Simulation summary

Formula  Space group  Case  Theory  Remark  Result
amorphous In-Ga-Zn oxide (In:Ga:Zn = 5:1:3)  -  Zn atom (bonded to 4 O; 2.97 Å from the defect) at an O vacancy holding one H (charge -1; as H on metal; the missing O was bonded to 2 In and 2 Zn; nearest metals In at 1.7 Å, In at 2.0 Å, Zn at 2.3 Å, Zn at 2.9 Å and Ga at 3.6 Å)  HSE06 on r2SCAN geometries  such values missed their lab check; a learned potential made the glass; it may ionize in a larger cell; metals trap two of the electrons, and in HSE06 such forms are almost never as stable as charge +1  ⁶⁷Zn NMR quadrupolar coupling parameter C_Q -25.6 MHz
amorphous multicomponent oxide with In, Ga and Zn cations in a mole ratio of 1:4:1  -  O atom (bonded to 2 In and 2 Ga; 3.39 Å from the defect) at an O vacancy (charge 0; the missing O was bonded to 3 In and 1 Ga; nearest metals Ga at 1.6 Å, In at 1.8 Å, In at 2.6 Å, In at 2.7 Å and Ga at 3.2 Å)  HSE06 on r2SCAN geometries  such values missed their lab check; a learned potential made the glass  ¹⁷O quadrupole coupling C_Q (eQV_zz/h) -2.50 MHz
HfZrO₄  Cmmm, no. 65  Re_Hf defect  DD-RSH-CAM  spin-orbit coupling matters here, and is left out; less sure for a partly filled d or f shell  triple donor level (2+/3+) above E_v 2.10 eV; triple donor level (2+/3+) below E_c 4.42 eV; double donor level (1+/2+) above E_v 2.61 eV; double donor level (1+/2+) below E_c 3.91 eV; donor level (0/1+) above E_v 2.96 eV; donor level (0/1+) below E_c 3.56 eV
interstitial H near the interfaces of ZrO₂ on an interfacial SiO₂ layer on Si(001)  -  1.3 Å into the amorphous SiO2 from interface 1, the upper (001) face of Si against SiO2, bonded to 1 O at charge +1, bonded to 1 Si at charge -1  DFT-HSE06  one site in one model; its rebonding leaves an atom further out short of a bond; not converged with the cell's size; its depth differs with its charge; this method missed its lab check  defect effective U parameter centered on charge state 0 0.11 eV